DFT results

r²SCAN predicts that Nb substituting for Ti in BaSrTiSe4 (P21/m) (sublattice concentration 1/4) has a total spin magnetic moment of the cell of 1 μ_B and a largest local magnetic moment (spin contribution) of 0.597 μ_B.
LDA predicts that P substituting for C in H6CdI2C2N2O2 (P-1) (1 in 4) has a total spin magnetic moment of the cell of 1 μ_B and a largest local magnetic moment (spin contribution) of 0.448 μ_B.
r2SCAN+D3(BJ) gives Sb substituting for S (10-fold site) in Sr2Bi2O2S3 (C2/m) (sublattice concentration 1/9) a total spin magnetic moment of the cell of 1 μ_B and a largest local magnetic moment (spin contribution) of 0.482 μ_B.
HSE predicts that a neutral vacant Se site in a sheet of Sn3S4Se2 (36-site supercell) (remark: doubtful) has a total spin magnetic moment of the cell of 0.000 μ_B.
GGA-PBEsol gives Mo substituting for Ti in Ruddlesden–Popper Sr3Ti2O7 (I4/mmm) (1 in 4) (remark: doubtful: the moment doesn't fit the electron count, so bands are partly filled on this k-mesh) a total spin magnetic moment of the cell of 1.248 μ_B and a largest local magnetic moment (spin contribution) of 0.688 μ_B.
GGA-PBEsol predicts that a neutral vacant K site in elpasolite K2NaCrF6 (30-site supercell) has a total spin magnetic moment of the cell of 8 μ_B and a largest local magnetic moment (spin contribution) of 2.318 μ_B.
SCAN+rVV10 gives Cl substituting for O (site 4 of 4) in Na4CoO4 (P-1) (sublattice concentration 1/16) (remark: not the ground state) a total spin magnetic moment of the cell of 19 μ_B and a largest local magnetic moment (spin contribution) of 3.140 μ_B.
TPSS gives a neutral vacant As site (site 4 of 4) in ordered AlP0.5As0.5 (R3m) (48-site supercell) a total spin magnetic moment of the cell of 0.996 μ_B and a largest local magnetic moment (spin contribution) of 0.074 μ_B.
r²SCAN gives Fe substituting for Mn in MnCoO4 (C2/m) (sublattice concentration 1/6) a total spin magnetic moment of the cell of 23 μ_B and a largest local magnetic moment (spin contribution) of 2.667 μ_B.
r2SCAN+rVV10 predicts that Ba substituting for Rb in Rb2NiBr5 (I4mm) (sublattice concentration 1/8) has a total spin magnetic moment of the cell of 5 μ_B and a largest local magnetic moment (spin contribution) of 1.281 μ_B.
r²SCAN gives a neutral vacant Bi site (site 1 of 2) in ordered Cs0.5Rb0.5MgBi (P4mm) (24-site supercell) (remark: doubtful) a total spin magnetic moment of the cell of 1 μ_B.
SOGGA11 predicts that Mn substituting for Co in K2AuCoO4 (Pm) (sublattice concentration 1/4) has a total spin magnetic moment of the cell of 10 μ_B and a largest local magnetic moment (spin contribution) of 3.486 μ_B.
BEEF-vdW gives Sb substituting for Te (site 6 of 7) in Mo3VSeTe7 (P3m1) (sublattice concentration 1/21) a total spin magnetic moment of the cell of 3.978 μ_B and a largest local magnetic moment (spin contribution) of 1.232 μ_B.
r²SCAN predicts that C substituting for N (site 3 of 5) in YSc7N8 (P4/mmm) (x_C = 6.25%) (remark: doubtful) has a total spin magnetic moment of the cell of 0.180 μ_B and a largest local magnetic moment (spin contribution) of 0.076 μ_B.
GGA-PBEsol gives Be substituting for Ga in hexagonal YGaO3 (P63cm) (1 in 6) a total spin magnetic moment of the cell of 1 μ_B and a largest local magnetic moment (spin contribution) of 0.232 μ_B.
HISS predicts that Sn substituting for Fe (4-fold site) in Fe3O4 (I41/amd) (1 in 12) has a total spin magnetic moment of the cell of 50 μ_B and a largest local magnetic moment (spin contribution) of 4.223 μ_B.
WC predicts that a neutral vacant Ca site in CaPdO3 (Cmcm) (30-site supercell) has a total spin magnetic moment of the cell of 2 μ_B and a largest local magnetic moment (spin contribution) of 0.296 μ_B.
GGA-PBEsol gives Si substituting for N in SrNbNO2 (P4mm) (sublattice concentration 1/8) (remark: doubtful) a total spin magnetic moment of the cell of 0.110 μ_B and a largest local magnetic moment (spin contribution) of 0.028 μ_B.
GGA-PBEsol predicts that Lu substituting for Ba in B8 baria (x_Lu = 12.5%) (remark: doubtful) has a total spin magnetic moment of the cell of 0.332 μ_B and a largest local magnetic moment (spin contribution) of 0.014 μ_B.
AK13 predicts that a neutral vacant O site (site 2 of 4) in HfVSi2O7 (C2) (33-site supercell) has a total spin magnetic moment of the cell of 8.999 μ_B and a largest local magnetic moment (spin contribution) of 2.772 μ_B.
TASK gives W substituting for Ga in gallium(III) antimonide (sublattice concentration 1/16) (remark: doubtful: a missing or small moment may come from starting with too little spin, or none) a total spin magnetic moment of the cell of 1 μ_B and a largest local magnetic moment (spin contribution) of 0.857 μ_B.
GGA-PBEsol predicts that Eu substituting for La (site 1 of 2) in cubic La2O3 (Ia-3) (1 in 16) has a total spin magnetic moment of the cell of 6 μ_B and a largest local magnetic moment (spin contribution) of 6.066 μ_B.
r²SCAN gives As substituting for O (next to 1 V) in iron orthovanadate (Imma) (sublattice concentration 1/16) a total spin magnetic moment of the cell of 3 μ_B and a largest local magnetic moment (spin contribution) of 3.900 μ_B.
r²SCAN gives neutral interstitial F in ordered RbMg0.5Cd0.5F3 (Fm-3m) (30-site supercell) a total spin magnetic moment of the cell of 1 μ_B and a largest local magnetic moment (spin contribution) of 0.477 μ_B.
r²SCAN predicts that Cl substituting for O (site 6 of 6) in BaV3O8 (P21/m) (x_Cl = 3.12%) has a total spin magnetic moment of the cell of 5 μ_B and a largest local magnetic moment (spin contribution) of 0.760 μ_B.
GGA-PBEsol gives a neutral vacant Al site (site 2 of 2) in ordered In0.125Ga0.625Al0.25N (P-42m) (32-site supercell) a total spin magnetic moment of the cell of 3 μ_B and a largest local magnetic moment (spin contribution) of 0.518 μ_B.
HSE predicts that V substituting for Cr in CrWN2 (Cm) (1 in 8) has a total spin magnetic moment of the cell of 1.533 μ_B and a largest local magnetic moment (spin contribution) of 3.290 μ_B.
r²SCAN gives a neutral Al vacancy (site 5 of 5) in In2Al5P3Sb4 (Cm) (42-atom cell) (remark: doubtful) a total spin magnetic moment of the cell of 0.334 μ_B and a largest local magnetic moment (spin contribution) of 0.069 μ_B.
HSE12s gives a neutral vacant Fe site in Sc2FePt (Fm-3m) (32-site supercell) (remark: doubtful) a total spin magnetic moment of the cell of 11.02 μ_B.
r2SCAN+D3(BJ) predicts that N substituting for O (site 1 of 4) in ordered Mg0.5Zn0.5SnO2 (Pm) (sublattice concentration 1/16) has a total spin magnetic moment of the cell of 1 μ_B and a largest local magnetic moment (spin contribution) of 0.283 μ_B.
r2SCAN+D3(BJ) predicts that a neutral Cd vacancy (site 4 of 4) in Cd4Zn4S7Te (Pm) (32-atom cell) (remark: doubtful: the moment doesn't fit the electron count, so bands are partly filled on this k-mesh) has a total spin magnetic moment of the cell of 1.329 μ_B and a largest local magnetic moment (spin contribution) of 0.204 μ_B.
LDA predicts that Br substituting for F (site 2 of 3) in CaCrF5 (C2/c) (1 in 20) has a total spin magnetic moment of the cell of 12 μ_B and a largest local magnetic moment (spin contribution) of 2.977 μ_B.